First-principles data

[DFT (PBEsol)] a 3-atom Nb cluster on θ-TaN(0001), with a full layer of NH in the places of the next N, lowest flat-lying form (remark: an idealized termination): shortest Nb-Nb distance in the cluster = 2.73 Å, nearest-neighbor distance to a surface N atom = 2.06 Å, net Bader charge of the cluster = 2.70 e, ms of the cluster (Hirshfeld, net) = 0.0 μB, cluster adhesion energy referenced to the unrelaxed gas-phase cluster in its supported shape (positive means bound) = 8.62 eV